compound & case & functional & remark & core-level W 4f7/2 binding energy (from the Fermi level, calibrated to one measured line) [eV] & core-level W 4f7/2 binding-energy shift (relative to the substrate's own line) [eV] \\
\hline
bare W(110) surface & surface W atom (bonded to 10 W, and to C and O of the adsorbate; 0.1 Å above the adsorbate-free surface's top heavy atom; one of 4 alike) beside the adsorbed product of the step Ru(dmbd)(CO)3 → Ru(dmbd)(CO)2* + CO* (dmbd = 2,3-dimethylbutadiene), surface coverage 0.88 nm⁻² & RPBE ΔSCF on r2SCAN+rVV10 geometries & its lab check passed, but had no case like this; the product may have lower forms & 31.38 & -0.01 \\